First-principles data

gas-phase dissociative electron attachment e⁻ + InMe2(OH) → InMe2 + OH⁻ by PBE0-D3(BJ)//ωB97X-D3(BJ) (remark: not checked against measurements) → thermochemical threshold at 0 K 2.25 eV
the gas-phase dissociative ionization e⁻ + C3H6 → CH3CCH2 + H⁺ + 2 e⁻, parent molecule: propene by r2SCAN-D4//ωB97X-D3(BJ) → thermochemical threshold at 0 K 17.91 eV
gas-phase dissociative electron attachment e⁻ + EtOH → CH2CH2OH + H⁻, parent molecule: ethanol by B2GP-PLYP-D3(BJ)//ωB97X-D3(BJ) (remark: not checked against measurements) → thermochemical threshold at 0 K 3.73 eV
dissociative electron attachment to gas-phase AlF2Br yielding F⁻ and AlFBr by PBE0-D3(BJ)//ωB97X-D3(BJ) (remark: not checked against measurements) → thermochemical threshold at 0 K 3.08 eV
gas-phase dissociative electron attachment e⁻ + AsHEt → AsH + C2H5⁻ by PBE0-D3(BJ)//ωB97X-D3(BJ) (remark: not checked against measurements) → thermochemical threshold at 0 K 2.76 eV
the gas-phase ion-pair formation e⁻ + C6H5I → Ph⁺ + I⁻ + e⁻, parent molecule: iodobenzene by B2GP-PLYP-D3(BJ)//ωB97X-D3(BJ) (remark: not checked against measurements) → thermochemical threshold at 0 K 8.15 eV
gas-phase electron-impact dissociative ionization AlH(AsH3) + e⁻ → H⁺ + Al(AsH3) + 2e⁻ by CCSD(T)//ωB97X-D3(BJ) (remark: not checked against measurements; the neutral has a lower form) → thermochemical threshold at 0 K 16.63 eV
gas-phase dissociative electron attachment e⁻ + GeMe3(OiPr) → GeMe3 + OiPr⁻ by r2SCAN-D4//ωB97X-D3(BJ) (remark: not checked against measurements) → thermochemical threshold at 0 K 2.15 eV
formation of the loosely bound complex NHF⁻ and a free H atom by DEA to NH2F in the gas phase by B2GP-PLYP-D3(BJ)//ωB97X-D3(BJ) (remark: not checked against measurements) → thermochemical threshold at 0 K 2.39 eV
dissociative electron capture by gaseous SiF3(OH) to form the SiF3⁻ anion and neutral OH by B2GP-PLYP-D3(BJ)//ωB97X-D3(BJ) (remark: not checked against measurements) → thermochemical threshold at 0 K 3.58 eV
gas-phase electron-impact dissociative ionization CH2(SiCl3)2 + e⁻ → Cl⁺ + SiCl3CH2SiCl2 + 2e⁻, parent molecule: bis(trichlorosilyl)methane by B2GP-PLYP-D3(BJ)//ωB97X-D3(BJ) (remark: not checked against measurements) → thermochemical threshold at 0 K 17.58 eV
the gas-phase dissociative ionization e⁻ + SiF3(SMe) → SiF3 + SMe⁺ + 2 e⁻ by r2SCAN-D4//ωB97X-D3(BJ) (remark: not checked against measurements) → thermochemical threshold at 0 K 12.89 eV
the gas-phase dissociative electron attachment e⁻ + Ta(SH)4 → Ta(SH)3⁻ (rearranged) + SH by ωB97M-V//ωB97X-D3(BJ) (remark: not checked against measurements) → thermochemical threshold at 0 K 0.34 eV
gas-phase dissociative ionization e⁻ + MgCl(NMe2) → Mg(NMe2)⁺ + Cl + 2 e⁻ by B2GP-PLYP-D3(BJ)//ωB97X-D3(BJ) (remark: not checked against measurements; a ground state's spin is unsure) → thermochemical threshold at 0 K 11.62 eV
gas-phase ion-pair formation e⁻ + NiCl2(thf) → NiCl2⁻ + THF⁺ + e⁻, thf: tetrahydrofuran by B2GP-PLYP-D3(BJ)//ωB97X-D3(BJ) (remark: not checked against measurements) → thermochemical threshold at 0 K 7.05 eV
RhCl3⁺ + Cl + 2e⁻ channel in electron ionization of gaseous RhCl4 by r2SCAN-D4//ωB97X-D3(BJ) (remark: not checked against measurements; a ground state's spin is unsure) → thermochemical threshold at 0 K 11.81 eV
Cl atom elimination from NiFCl upon gas-phase electron capture to leave the NiF⁻ anion by r2SCAN-D4//ωB97X-D3(BJ) (remark: not checked against measurements; a ground state's spin is unsure) → thermochemical threshold at 0 K 2.88 eV
gas-phase ion-pair formation e⁻ + In(EtCp)Me2 → InMe2⁺ + EtCp⁻ + e⁻ by ωB97M-V//ωB97X-D3(BJ) (remark: not checked against measurements) → thermochemical threshold at 0 K 6.69 eV
gas-phase dissociative ionization e⁻ + MoCp(OMe) → Mo(OMe)⁺ + Cp + 2 e⁻ by B2GP-PLYP-D3(BJ)//ωB97X-D3(BJ) (remark: not checked against measurements) → thermochemical threshold at 0 K 11.51 eV
F atom elimination from AuF2 upon gas-phase electron capture to leave the AuF⁻ anion by CCSD(T)//ωB97X-D3(BJ) (remark: not checked against measurements; includes a large, rough spin-orbit shift) → thermochemical threshold at 0 K 0.65 eV
dissociative electron attachment to gas-phase InClI yielding I⁻ and InCl by B2GP-PLYP-D3(BJ)//ωB97X-D3(BJ) (remark: not checked against measurements) → thermochemical threshold at 0 K -2.07 eV
gas-phase dissociative electron attachment e⁻ + PMe2 → PMe⁻ + CH3 by r2SCAN-D4//ωB97X-D3(BJ) (remark: not checked against measurements) → thermochemical threshold at 0 K 2.17 eV
gas-phase ion-pair formation e⁻ + WF5(NHtBu) → WF4(NHtBu)⁺ + F⁻ + e⁻ by r2SCAN-D4//ωB97X-D3(BJ) (remark: not checked against measurements) → thermochemical threshold at 0 K 8.92 eV
the gas-phase dissociative electron attachment e⁻ + YH(OMe)2 → YH(OMe) + OCH3⁻ by PBE0-D3(BJ)//ωB97X-D3(BJ) (remark: not checked against measurements) → thermochemical threshold at 0 K 3.32 eV